## ZrTiS4 [P-3m1], +5.4% shear strain between [0001] and [1-100]
PBE+D3(BJ) results
mean distance to the closest neighbouring atom: 2.486 angstrom
minimum first-shell distance around Ti: 2.441 angstrom
maximum first-shell bond length around titanium: 2.447 angstrom

## L10 PtPd, (001)-plane biaxial strain: -1.5%, cell clamped out of plane
GGA-PBEsol results
mean distance to the closest neighbouring atom: 2.710 angstrom
minimum first-shell distance around Pt: 2.710 angstrom
maximum first-shell bond length around platinum: 2.734 angstrom